Simulation summary

Q: What does r²SCAN+rVV10, against HSE06's band edges give for a N dopant on a S site in ZnInGa2AsS4 (P1)?
A: The N's acceptor level above the valence-band top is 0.81 eV and the defect's deepest level, from the nearer band edge is 0.81 eV.

Task: estimate the r²SCAN+rVV10, against HSE06's band edges result for a N dopant on a Se site in ZnInAl2AsSe4 (P1).
Answer: N's acceptor level above the valence-band top 0.43 eV and defect's deepest level, from the nearer band edge 0.43 eV

Task: estimate the r²SCAN+rVV10, against HSE06's band edges result for N on Se's site in BeInAl2AsSe4 (P1).
Answer: N's acceptor level above the valence-band top 0.50 eV and defect's deepest level, from the nearer band edge 0.50 eV